Al2SeSCl2 (space group Pm), uniaxial [010] strain of +2.4%; HSE06+D3; photon energy at which the absorption coefficient reaches 10 μm⁻¹ 5.338 eV; reflectance R at λ = 589 nm 10.58 %; optical constant n at 589 nm 1.964; absorption index k at 589 nm 0.000; optical constant n at 193 nm 2.815; absorption index k at 193 nm 0.578
PdIn2F5 (space group P4/mmm), biaxially strained by +2% in the (001) plane, cell otherwise fixed; PET-OMat-S (machine-learned potential); strain energy per atom 1.837 meV atom⁻¹; average of the two in-plane principal stresses (tension taken as positive) 0.705 GPa
Li2MnGeSe4 (space group I-42m); LDA; total magnetic moment per atom 0.62 Bohr magnetons per atom
CO2 phase III, biaxially strained by +2.25% in the (010) plane, cell otherwise fixed; rVV10; lowest zone-centre optic mode frequency (negative when imaginary) 47.76 cm⁻¹
C10H18Br2N4S2Sn (space group P-1), uniaxial [010] strain of +2.4%; r2SCAN+D3(BJ); stress along the uniaxial loading direction (positive for tension) 0.421 GPa
LiAgIn2Se4 (space group I-4), +2% biaxial strain parallel to (100); GLLB-SC; directional harmonic mean hole mass ⟨1/m_h*⟩⁻¹ 0.401 m_e
PuIn2 (space group P6/mmm); WC (remark: not the ground state); D(E) averaged from about 0.2 eV below to about 0.2 eV above E_F 2.420 states/eV per atom; average v_F 1.565 10⁵ m/s; spin polarization near E_F 74.52 %; highest spin moment of any atom 5.107 Bohr magnetons
Hf3Zr2N4 (space group C2/m), pressurized to 5 GPa; r²SCAN; distance from hafnium to the furthest atom in its first coordination sphere 2.270 Å; volumetric strain -2.042 %